Calculated properties

Formula & System & Theory & Result \\
\hline
monocation [Ni(C$_{4}$H$_{5}$O$_{6}$)(H$_{2}$O)$_{4}$]⁺ in water solution & octahedral, triplet, ligand bound by 1 alcohol OH and 1 carboxyl O, protonated at alcohol O, carboxyl O and coordinated alcohol O; ligand, in any protonation state: L-tartrate & B3LYP-D4/C-PCM with no outer waters & Ni–O(carboxyl) bond length 2.037 Å; bond length from Ni to the ligand's alcohol OH 2.076 Å; shortest Ni–OH2 bond length 2.077 Å; maximum Ni–O(water) bond length 2.099 Å \\
[Ni(C$_{2}$H$_{4}$NO$_{2}$)$_{2}$(H$_{2}$O)$_{2}$] species in an aqueous medium & octahedral, triplet, ligand bound by 2 amine N and 2 carboxyl O; ligand, in any protonation state: glycinate & B3LYP-D4/C-PCM with no outer waters & Ni–O(carboxyl) bond length 2.068 Å; d(Ni–N_amine) 2.085 Å; r(Ni–O$_{water}$) 2.158 Å \\